Au [Fm-3m, #225], fluorine interstitial at an intrinsic-type stacking fault with (111) fault plane by r²SCAN (VASP) → net atomic charge of F from Bader analysis, lowest-energy site in the fault -0.7 e, distance from F to its nearest Au neighbour at the most energetically favourable site in the fault 2.398 angstrom, Bader charge of F far from the fault -0.7 e, shortest F–Au bond length far from the fault 2.249 angstrom, V_rel (far from the fault) 18.9 Å3
SiI3 adsorbed on Ni-terminated δ-Ni2Si(100) (axes b < a < c) precovered with 13.4 Si per nm², A = 1.05 nm² by RPBE//rev-vdW-DF2 (remark: the same calculation in rev-vdW-DF2 missed its lab check on clean surfaces; the surface itself rearranges; an adsorbed state may be short-lived) → adsorption energy penalty vs. the clean surface (positive = weaker binding) 1.07 eV
ordered Hf0.5Zr0.5O2 [Pc, #7], Rh_Hf defect, polar orthorhombic phase, Hf and Zr in alternate (001) planes, charge +1, spin 1, about C1 symmetry, nucleus: Zr with 7 O at 2.03 to 2.33 Å, 3.4 Å from the atom with the most spin by r²SCAN on HSE06 geometries → N↑ − N↓ in the atom's Voronoi cell 0.002 electrons
amorphous In-Ga-Zn oxide (In:Ga:Zn = 5:1:6), O atom (bonded to 3 In and 1 Zn at 2.02 to 2.32 Å), defect-free, quenched sample 7 by r²SCAN with semicore states (remark: such values missed their lab check; a learned potential made the glass) → C_Q (e²qQ/h) of ¹⁷O 3.09 MHz
CH2OH(a) → HCHO(a) + H(a) on the Al-terminated (100) face of NiAl by optB88-vdW//rev-vdW-DF2 (remark: the same calculation in rev-vdW-DF2 missed its lab check) → Ea from the adsorbed reactant 0.44 eV
α-cristobalite SiO2(101) surface with 4.9 single silanol groups per nm², band of the Hf-N stretch of NH bonded to C and Hf (one mode per cell) at the reacting site after the step O-HfCl3* + MeNH2 → O-HfCl2(NHMe)* + HCl (earlier: HfCl4 binds at O-H and loses Cl as HCl), simulation cell of 1.6 nm² by r²SCAN+rVV10 (remark: the product may have lower forms) → average length of the bonds undergoing the stretching vibration 2.050 angstrom, longitudinal Cartesian force constant between the bonded atoms 15.4 eV/Å²
substitutional Al on an Ga site near the amorphous Al2O3/amorphous InGaZnO4 interface, d = 0.3 Å from interface 2 into a-InGaZnO4, local coordination 5 × O by HSE06 (remark: one site in one model) → total spin moment in charge state +2 0.00 μB, nearest-neighbor distance of the Al atom, to O, charge state +2 1.749 angstrom, q_IAO(Al), charge state +2 1.35 e
Si0.5Ge0.5(100)-(2×1) surface, each dimer atom capped by one Cl, etch step (*GeCl)(*Si)2SiCl + H(g) → Si-H-Si, with the radical bridging the two atoms whose bond has parted (H• breaking the Si-Si back bond), one Si whose initial neighbour distances are Cl 2.05, Si 2.35, Si 2.36, Ge 2.47 Å, in a 1.22 nm² cell by rev-vdW-DF2//r²SCAN+rVV10 (remark: not checked against measurements; its electronic state is in doubt; one random arrangement of the alloy) → energy change from the separated reactants to the product -0.78 eV
indium gallium oxide (amorphous, 1 In per 2 Ga), O atom (bonded to 2 In and 2 Ga at 1.84 to 2.32 Å), quenched structure 3, no defects by r²SCAN with semicore states (remark: such values missed their lab check; a learned potential made the glass) → C_Q (e²qQ/h) of ¹⁷O 1.81 MHz
wurtzite GaN [P63mc], vacancy of Ga next to interstitial F, net spin 2 μB at charge 0 and 1 μB at charge -1 by HSE06 (remark: the same atoms are lower as another defect; the spin is unsure; other motions may carry the capture; the carrier moves to other atoms on the way, and a lower barrier may exist; the carrier changes its orbital on the way; such barriers missed their lab check, and real ones can be far lower) → ΔEb for h⁺ capture (Marcus), initial charge state -1 0.47 eV
gaseous SbH(NEtMe)2, name: bis(ethylmethylamido)hydridoantimony by ωB97M-V without VV10//ωB97X-D3(BJ) (remark: not checked against measurements) → average static electronic dipole polarizability 20.1 Å3
WSi2 [I4/mmm, #139], bound He–vacancy pair, with the vacancy on the Si site,, He in a Si vacancy surrounded by 9 Si and 5 W, vacancy creation included, He supplied as gas, removed Si to pure Si by r2SCAN (remark: not checked against measurements; vacancy energies converge slowly with the cell's size in this crystal) → E_sol (no ZPE) 3.94 eV, ZPE-corrected solution energy 4.04 eV
the aqueous reaction H2O2 + Al(OH)2(OAlCl2(H2O))(H2O) → AlCl2(OOH)(H2O) + Al(OH)3(H2O), undissociated molecules at 1 mol/L in pure water, no explicit solvent by ωB97M-V/C-PCM//B3LYP-D4 (remark: checked against only a few measurements) → reaction Gibbs energy ΔrG at 25 °C 67.3 kJ mol⁻¹
Si(110):H (1 H per top Si), etch step (*Si)(*SiH)SiBr2 + HBr(g) → (*SiH)SiBr3 + *SiH (HBr breaking the Si-Si back bond; once the site has reacted with 1 HBr), in-plane cell area of 1.25 nm² by r²SCAN+rVV10 (remark: so low a frequency is only rough) → lower bound on the imaginary frequency of the transition state 102 cm-1
indium gallium oxide (amorphous, 1 In per 5 Ga), Ga atom (bonded to 5 O at 1.83 to 2.19 Å), quenched structure 3, no defects by r²SCAN with semicore states (remark: such values missed their lab check; a learned potential made the glass) → ⁷¹Ga quadrupole coupling C_Q (eQV_zz/h) 19.5 MHz
rhombohedral TiBaO3 [R3m, #160], Pd_Ti defect, each chemical potential set to the energy per atom of the pure element by r²SCAN with HSE06 band edges (remark: not checked against measurements) → defect formation enthalpy with the Fermi energy at midgap 9.10 eV, thermodynamically stable charge state at EF = E_VBM + Eg/2 0.00 e
GaSb, Hf_Ga defect, N_defect = 1e20 cm^-3, charge state +1, free-carrier scattering omitted by r²SCAN + T-matrix and Boltzmann transport (remark: this method missed its lab check on dopants that give free carriers; the defect's scattering is probably a little low) → lattice thermal conductivity (LTC) at T = 200 K 19.8 W m⁻¹ K⁻¹, lattice thermal conductivity (LTC) at T = 400 K 11.9 W m⁻¹ K⁻¹, lattice thermal conductivity (LTC) at T = 600 K 8.56 W m⁻¹ K⁻¹
clean Ru(10-10), ordered monolayer of the thiol C12H26S (R-SH → RS* + ½ H2, R = dodecyl), 3.49 molecules/nm², 2 per cell by rev-vdW-DF2 → no. of gauche bonds in tails 0 per cell, average number of bonds between adsorbate and surface, Nb 2.5 per molecule, average adsorbate–substrate bond length d(S–Ru) 2.33 angstrom
rock salt AlN with P on 8.33% of the anion sites, stress-free, Al48P4N44 cell by r²SCAN+rVV10 (remark: not checked against measurements) → unit-cell parameter a 4.148 angstrom
Si2N2O [Cmc2_1, #36], Al_Si–Al_Si, charge +1, spin 3/2, about C1 symmetry, nucleus: Si with 1 O at 1.61 Å and 3 N at 1.71 to 1.74 Å, 1.74 Å from the atom with the most spin, mean of 2 alike by HSE06 (remark: the isotropic part lacks core polarization) → A_iso(²⁹Si) 9.18 MHz, silicon-29 dipolar hyperfine coupling constant (A∥ − A_iso)/2 0.22 MHz
reaction Si3H8* → SiH3SiHSiH3* + H* on Si-terminated CoSi2(111) precovered with 2.7 Me-amd per nm², 1.49 nm² cell, Me-amd: N,N'-dimethylacetamidinate by RPBE//rev-vdW-DF2 (remark: the layer has a lower arrangement that the search missed; the surface itself rearranges; the layer rearranges into a higher form than its reference, and a lower one may exist; the reactant is unbound in this method, so this means little) → Ea from the adsorbed reactant 1.13 eV
SiCl4 on NiSi(111) with mixed Ni/Si termination and a Me-amd precoverage of 1.9 per nm², 1.54 nm² cell, Me-amd: N,N'-dimethylacetamidinate by RPBE//rev-vdW-DF2 (remark: the same calculation in rev-vdW-DF2 missed its lab check on clean surfaces; the search may have missed a lower arrangement of the layer; the clean surface's cell may differ in width) → adsorption energy penalty vs. the clean surface (positive = weaker binding) 0.25 eV
a Ga vacancy near the interface of Al2O3 on In0.5Ga0.5As(110), 5.0 Å into the In0.5Ga0.5As from interface 1, the upper (110) face of In0.5Ga0.5As against Al2O3, at a site bonded to 4 As by r2SCAN (remark: one site in one model; includes a wider rearrangement of the stack; not converged with the cell's size; the same calculation in HSE06 missed its lab check) → effective Hubbard correlation energy U of the defect at charge -2 0.19 eV
amorphous gallium zinc oxide (Ga:Zn = 5:1 in atomic ratio) with interstitial oxygen, site whose relaxed q = 0 state is a peroxy group, bonds in Å: first O to Ga 1.98 and Zn 2.02, second O to Ga 1.89 and Zn 2.06 by HSE06 (relaxed in HSE06) (remark: a learned potential made the glass; not checked against measurements, and a related check on crystals missed; the RPA puts such levels lower in energy; one site in one model; includes a lasting rearrangement of the glass) → transition level (0/-2) below Ec 1.59 eV